According to rev-vdW-DF2//r2SCAN+rVV10, the reaction acetone → C3H5O* + H* (as an enolate) on non-crystalline HfO2 with 6.7 surface OH groups per square nanometer (1.19 nm² periodic slab model) (remark: not checked against measurements; one patch of a glass that a learned potential made) has a reaction energy to the adsorbed products relative to the separated reactants (annealed surface) of -0.37 eV.